formula, system, theory, remark, result
the gas-phase dissociation WCl4 → WCl3 + Cl, -, PBE0-D3(BJ)//ωB97X-D3(BJ), not checked against measurements, bond dissociation energy at 0 K 3.84 eV
non-crystalline Ga₂O₃, "O atom (bonded to 4 Ga at 1.82 to 2.28 Å), defect-free, quenched sample 2", r2SCAN with semicore states, such values missed their lab check; a learned potential made the glass, ¹⁷O C_Q 2.60 MHz